First-principles data

Task: estimate the SevenNet-0 (machine-learned potential) result for La$_4$Y$_4$Sn$_3$GeO$_2$ (Amm2).
Answer: Voigt–Reuss–Hill shear modulus 17.56 GPa, VRH Young's modulus 48.27 GPa, Γ-point frequency of the computational cell's topmost phonon branch 254.5 cm^-1, E$_{mix}$ (ref. La$_2$Y$_2$Sn$_2$O and La$_2$Y$_2$Ge$_2$O, both I4/mmm) -8.043 meV atom⁻¹, Poisson's ratio from the Hill-averaged bulk and shear moduli 0.375 and speed of sound (longitudinal, polycrystalline) 3.796 km/s

Task: estimate the PET-OMat-S (machine-learned potential) result for Cd$_6$S$_5$Se (Cm).
Answer: Voigt–Reuss–Hill shear modulus 16.93 GPa, VRH Young's modulus 45.76 GPa, Poisson's ratio from the Hill-averaged bulk and shear moduli 0.352, speed of sound (longitudinal, polycrystalline) 3.957 km/s, polycrystalline transverse sound velocity 1.893 km/s and Debye temperature from elastic constants 211.9 K

Q: What does PET-OMat-S (machine-learned potential) give for MgCdZnSeS$_2$ (C2)?
A: The Voigt–Reuss–Hill shear modulus is 21.23 GPa, the VRH Young's modulus is 56.37 GPa, the Γ-point frequency of the computational cell's topmost phonon branch is 342.6 cm^-1, the E$_{mix}$ (ref. MgCdZnS$_3$ and MgCdZnSe$_3$, both Imm2) is 1.206 meV atom⁻¹, the Poisson's ratio from the Hill-averaged bulk and shear moduli is 0.327 and the speed of sound (longitudinal, polycrystalline) is 4.579 km/s.

Task: estimate the PET-OMat-S (machine-learned potential) result for Y$_4$Co$_2$NiGa (Pmm2).
Answer: Voigt–Reuss–Hill shear modulus 23.78 GPa, VRH Young's modulus 64.27 GPa, Γ-point frequency of the computational cell's topmost phonon branch 224.2 cm^-1, E$_{mix}$ (ref. Y$_4$Co$_3$Ga and Y$_4$Ni$_3$Ga, both Pmm2) 5.005 meV atom⁻¹, Poisson's ratio from the Hill-averaged bulk and shear moduli 0.351 and speed of sound (longitudinal, polycrystalline) 4.173 km/s